First-principles data

[DD-r²SCAN] fluorite calcium fluoride, La-vacancy pair (La_Ca–v_F), lowest-energy configuration for each charge state (remark: not checked against measurements): (+/0) donor level above the valence band = 10.19 eV, rate of change with pressure of E_T − E_V for the (+1/0) level = 20 meV/GPa, pressure coefficient of the (+1/0) transition level relative to the conduction band, as depth below the CBM = 51 meV/GPa
[HSE06] c-boron nitride, B self-interstitial (B_i), spin magnetic moments of 1 and 0 μB in charge states 0 and -1, respectively (remark: such values missed their lab check): structural relaxation energy of the q = 0 state from the atomic positions of the q = -1 state = 0.51 eV, S (q = 0, from the q = -1 geometry) = 3.7, ħω_eff, charge state q = 0, along the 0/-1 configuration coordinate = 130 meV, structural relaxation energy of the q = -1 state from the atomic positions of the q = 0 state = 0.50 eV, S (q = -1, from the q = 0 geometry) = 3.6, ħω_eff, charge state q = -1, along the 0/-1 configuration coordinate = 130 meV